Simulation summary

Crystal	Case	Method	Shortest bond length Ni-Al [Å]	Longest bond length Ni-Al [Å]	Shortest bond length Ni-Ni [Å]	Longest bond length Ni-Ni [Å]	Bond length Ni-Si (to the adsorbate) [Å]
bare (110) face of NiAl	surface Ni atom (bonded to 6 Al and 4 Ni, and to Si of the adsorbate; 0.1 Å below the adsorbate-free surface's top heavy atom; one of 2 alike) beside intact adsorbed SiCl2, coverage 1.08 per nm²	r²SCAN+rVV10	2.44	2.53	2.69	2.95	2.24